With PBEsol, we obtain for Ir3Co3Cr2 (Fmmm) (remark: doubtful: the cell and its end members may not have kept one structure) a mixing energy relative to CrIr3 and CrCo3 in the Pm-3m structure of 4.364 meV atom⁻¹.

With PBEsol, we obtain for IrCo5Cr2 (I4/mmm) (remark: doubtful: the cell and its end members may not have kept one structure) a mixing energy relative to CrIr3 and CrCo3 in the Pm-3m structure of 7.640 meV atom⁻¹.